{"formula": "alpha-quartz silicon(IV) oxide(0001) surface", "sg": "P3₂21, trigonal", "case": "9.1 Å film", "expt.": "bulk SiO2 (quartz, P3121): band gap = 9.0 eV (approximate)", "xc": "PBE+D3(BJ)", "theoretical bandgap energy [eV]": 3.71}
{"formula": "Al₂GeSiO₇", "sg": "Cm, monoclinic", "xc": "PBE", "theoretical bandgap energy [eV]": 3.49}